We ran HSE06 on r2SCAN geometries on an O atom (bonded to 1 In, 1 Ga and 1 Zn; 3.82 Å from the defect) at interstitial H (charge -1; as H on metal; nearest metals Ga at 1.6 Å, Zn at 1.8 Å, Zn at 2.9 Å, Ga at 3.1 Å and Zn at 3.5 Å) in amorphous InGaZnO4 (remark: such values missed their lab check; a learned potential made the glass; usually not the lowest form at this charge; includes a lasting rearrangement of the glass; the sign means little, as η is near 1) and found that its quadrupole coupling C_Q of ¹⁷O is -4.99 MHz.